At the LDA level, a neutral P interstitial in CsTaP2O8 (C2/m) (48-atom cell) shows a net spin moment of the cell of 1 μB and a largest spin moment on one atom of 0.202 μB. At the PBEsol level, LaY5As6 (C2/m) shows a density of states within about 0.4 eV of the Fermi level of 0.138 states/eV per atom, a shear modulus (Hill average) of 50.78 GPa, a Young's modulus (Hill average) of 125.8 GPa, a Poisson's ratio (Hill average) of 0.238, a longitudinal speed of sound in a polycrystal of 5.037 km/s and a transverse speed of sound in a polycrystal of 2.953 km/s. At the GAM level, a neutral Y-on-Al antisite (5-fold site) in YAl6 (P4/nbm) (28-atom cell, Al-rich) (remark: doubtful: it includes the strain energy of another functional's geometry) shows a formation energy of -2.65 eV. According to vdW-DF2, SrCaAu2Sn2 (P-3m1) (remark: doubtful) has a density of states within about 0.4 eV of the Fermi level of 0.390 states/eV per atom.